Zr₃Y (Pm3̄m)
functional: MACE-MPA-0 (machine-learned potential)
lowest zone-center optical phonon frequency (negative if imaginary): 66.33 cm-1

NbWMoS6 (Cm), +1.5% biaxial strain in the (010) plane
functional: r²SCAN+D3(BJ)
atomic volume: 18.7 A^3/atom

ScKSiO₄ (P6₃), fixed KAlSiO₄ cell
functional: HSE06
calculated lowest direct band-gap energy E_dir: 6.216 eV

elpasolite InNaCs₂F₆
functional: HSE06@PBE
calculated lowest direct band-gap energy E_dir: 7.484 eV

ZnMnV (Ama2)
functional: PBEsol
atomic volume: 12.4 A^3/atom

ordered Mg₀.₂Cd₀.₂Zn₀.₆S (R3m)
functional: MACE-MPA-0+D3(BJ) (machine-learned potential)
bulk modulus B0: 69 GPa

In₂Ga₂AsBi₃ (R3m)
functional: PBE+D3(BJ)
calculated Eg: 0.00 eV

titanium(III) nitride (Fm3̄m), fixed HfN cell
functional: AM05
N(E) within ~0.2 eV of EF: 0.524 states/eV per atom
mean Fermi velocity ⟨vF⟩: 5.988 10⁵ m/s

ordered GaSe₀.₂₅S₀.₇₅, two-dimensional structure, uniaxially strained in-plane by -1.6%, normal to a shortest lattice vector
functional: HSE06@PBE
calculated Eg: 3.22 eV

PtNi3Ge4 (R3)
functional: PBE
N(E) within ~0.2 eV of EF: 0.396 states/eV per atom

TiSiC₂ (R3m)
functional: PET-OMat-S+D3(BJ) (machine-learned potential)
lowest zone-center optical phonon frequency (negative if imaginary): 145.9 cm-1

LaYTi2S6 (Fm-3m)
functional: PBEsol
N(E) within ~0.2 eV of EF: 0.412 states/eV per atom

L10 iron palladium, ferromagnetic (100) planes stacked antiferromagnetically
functional: PBEsol
atomic volume: 13.3 A^3/atom

ordered Hf₀.₂₅Zr₀.₇₅C (Pm3̄m), +2.4% biaxial strain parallel to (110)
functional: PBEsol
density ρ: 7.957 g/cm^3
mean nearest-neighbour (NN) spacing: 2.341 Å
minimum distance from C to its nearest neighbors: 2.341 Å
first-shell C bond distance (max.): 2.383 Å
strain component in the direction normal to (110): -1.218 %

NiZrSi₂ (Pmn2₁)
functional: PBE
N(E) within ~0.2 eV of EF: 0.283 states/eV per atom

ordered Ge₀.₅Sn₀.₅Ta₂C₂ (P3m1)
functional: LAK
N(E) within ~0.2 eV of EF: 0.259 states/eV per atom

CuCo₃ (P6̄m2)
functional: SevenNet-0 (machine-learned potential)
remark: without LO-TO splitting
top zone-centre optical mode: 227 cm-1

BaSrZrTiO6 (Pmm2)
functional: vdW-DF-C09
effective mass of electrons: 0.59 m0

Co₂Ru (Fm3̄m)
functional: PBE
remark: doubtful
mean Fermi velocity ⟨vF⟩: 1.853 10⁵ m/s

ScGe₂TaO₆ (Pmm2)
functional: LDA
effective mass of electrons: 0.55 m0

GaIn2AlO6 (R3)
functional: PBEsol
lowest zone-center optical phonon frequency (negative if imaginary): 137.3 cm-1

ordered Pd₂Ge₀.₅Si₀.₅ (P6̄m2), at p = 4.5 GPa
functional: PET-MAD-S 1.6 (machine-learned potential)
atomic volume: 14.1 A^3/atom

BiCsO₃ (Pm3̄m), uniaxially strained by -0.8% along [001]
functional: LDA
atomic volume: 16.3 A^3/atom

Al₂PN (P4̄m2)
functional: PBE
C44: 86.47 GPa